Calculated properties

We ran DFT (LDA) on substitutional Sn on the Bi site (SnBi) in trigonal In$_2$GaP$_2$Bi (P3m1, #156) (1-in-4 replacement) and found that its electronic DOS in a window of about ±0.4 eV centered on the Fermi energy is 0.100 states/eV per atom.